First-principles data

When VRuTaO6 (P42nm) is calculated with MACE-MPA-0 (machine-learned potential), the bulk modulus is 198 GPa.
When ordered Ga0.5Al0.5Sb (No. 122) is calculated with GGA-PBEsol, the bulk modulus is 53 GPa.
We ran GGA-PBEsol on CaTi2Ir2 (I4/mmm) and found that its bulk modulus is 138 GPa.
When CoPt2Al4 (No. 166) is calculated with HSE, the bulk modulus is 174 GPa.
We ran rVV10 on Sc2ZrN2 (No. 166) and found that its bulk modulus is 134 GPa.
We ran SevenNet-l3i5+D3(BJ) (machine-learned potential) on Al4NAs2Sb (I-4) and found that its bulk modulus is 97 GPa.
We ran PET-OMAD-S+D3(BJ) (machine-learned potential) on ordered CdS0.6Te0.4 (No. 119) and found that its bulk modulus is 56 GPa.
We ran HSE on antiperovskite La3InO (Pm-3m) and found that its bulk modulus is 71 GPa.
When ordered In0.2Al0.8Sb (No. 119) is calculated with MACE-MPA-0 (machine-learned potential), the bulk modulus is 50 GPa.
We ran HSEsol on Gd6TeO12 (No. 148) and found that its bulk modulus is 157 GPa.
We ran MACE-MPA-0 (machine-learned potential) on Ti2TaMo3 (No. 156) and found that its bulk modulus is 197 GPa.
When MgRuIn (No. 47) is calculated with HISS, the bulk modulus is 100 GPa.